Computed values

Crystal	Symmetry	Case	Method	Density of states within about 0.2 eV of the Fermi level [states/eV per atom]	Mean Fermi velocity [10⁵ m/s]	Energy relative to the unstrained cell [meV/atom]	Mean in-plane stress, positive in tension [GPa]
hexagonal WN	No. 187	+3% equibiaxial strain in (0001), other strain components zero	DFT (r2SCAN)	0.515	6.923	46.98	23.36